Simulation summary

With r²SCAN+D3(BJ), we obtain for W2MoSe6 (No. 187) (-1.5% biaxial strain in the (0001) plane) an electron band mass of 0.54 m0. Calculations on ordered Ba0.5Ca0.5HfO3 (No. 38) with mBJ yield an electron band mass of 0.83 m0. With PET-OMat-S (machine-learned potential), we obtain for Y2Co3NiSi4 (No. 21) an average volume per atom of 14.7 Å³/atom. Calculations on ordered Cd0.5Zn0.5Te (No. 33) (-3.6% uniaxial strain along [001]) with r²SCAN yield an electron band mass of 0.11 m0. With r²SCAN, we obtain for In5GaP3Sb3 (No. 156) (on the lattice of In5GaAs3Sb3) a mean distance to the closest neighbouring atom of 2.649 Å and an average of the 4 shortest interatomic distances from the P site of 2.629 Å. With SevenNet-0 (machine-learned potential), we obtain for TiCoNi2 (No. 123) (remark: without LO-TO splitting) a top zone-centre optical mode of 264 cm-1. With r²SCAN-L, we obtain for Au2AlBSe4 (No. 82) an average volume per atom of 21.9 Å³/atom. With GGA-PBEsol, we obtain for Ba2Nb5O9 (No. 123) (+2.25% biaxial strain in the (100) plane) a calculated bandgap energy of 0.00 eV.